Computed values

According to PBEsol, a neutral Ba vacancy defect (Vac(Ba)) in GaZn3Ba (space group I4mm, No. 107) (25-atom cell, from the pure elements) has a formation energy E_f of 3.0 eV.
At the HISS level, Mo5S6Se4 (space group Cm) shows a calculated smallest direct gap of 2.065 eV and a harmonic mean of the directional hole effective masses of 0.717 m0.
According to SOGGA, Eu2OI2 (space group Ibam, No. 72) has a largest single-site spin moment (m_max) of 6.622 μ_B.
According to r2SCAN, Sn2RuY (0 0 1) (space group Cmcm, No. 63) (3.7 Å film) has an electron work function of 4.2 eV.
At the HSE06 level, the (110) surface of MgTiTa (space group P4/nmm) (6.9 Å film) shows a calculated band-gap energy of 0.0 eV.
According to r2SCAN, a neutral Hf vacancy in HfZrN2 (space group P-6m2) (48-atom cell) has a density of states within about 0.4 eV of the Fermi energy of 0.250 states/eV per atom.
According to HSE12s, InCdAgSe3 (0 1 0) (space group Cm, No. 8) (8.5 Å film) has an EA of 4.2 eV.
At the PBEsol level, InPd4Sc2Y (10-10) (space group R-3m, No. 166) (4.0 Å film) shows a density of states within about 0.2 eV of the Fermi energy of 0.763 states/eV per atom.
At the PBEsol level, Ag4HgGe2S7 (space group Cc) shows a ΔE_f of -0.2 eV per atom.
At the rev-vdW-DF2 level, Ti2HfS3Se3 (space group Cm, No. 8) shows a density of states within about 0.4 eV of the Fermi energy of 0.299 states/eV per atom.
At the PET-OMAD-S (machine-learned potential) level, Au5Lu2Y (space group Amm2, No. 38) shows a V/N of 21 Å3/atom.
At the HISS level, LaNa3Cl6 (11-20) (space group R-3, No. 148) (7.0 Å film) shows an ionization potential (IP) of 8.5 eV.
According to r2SCAN, Ag replacing Au (Ag(Au)) in AuPt3 (space group C2/m, No. 12) (1 in 9) has an energy of substitution of -0.3 eV.
According to LDA, Ba2MgZn3Si4 (space group P-4m2) has a ΔE_f of -0.3 eV per atom.
According to HSE06, neutral vanadium on the Nb site in NbTa3VC5 (space group R3m, No. 160) (40-atom cell, from the pure elements) (remark: doubtful: it includes the strain energy of another functional's geometry) has a formation energy E_f of 0.6 eV.
At the PBEsol level, Sn4Au5Cu (space group I4, No. 79) shows a lowest Γ-point phonon frequency excluding acoustic modes (imaginary reported as negative) of 38.83 cm⁻¹.